Calculated properties

According to r2SCAN+U, LiFeGe2O6 (C2/c) has an effective mass of electrons of 22.00 mₑ. At the r2SCAN+rVV10 level, KMgScS3 (P21/m) shows an effective mass of electrons of 1.00 mₑ. At the DFT (r2SCAN) level, KLiBaF4 (Cmcm) shows an effective mass of electrons of 0.60 mₑ. At the DFT (r2SCAN) level, BaSrP2O7 (Pnma) shows an effective mass of electrons of 0.55 mₑ. According to r2SCAN+rVV10, CaAcPTe (R3m) has an effective mass of electrons of 0.39 mₑ. According to DFT (r2SCAN), Hf3Ni4Bi4 (I-42m) has an effective mass of electrons of 0.38 mₑ. According to r2SCAN+rVV10, BaAl2Te4 (Cccm) has an effective mass of electrons of 0.34 mₑ. At the DFT (r2SCAN) level, CdSiTeO6 (P-31c) shows an effective mass of electrons of 0.35 mₑ.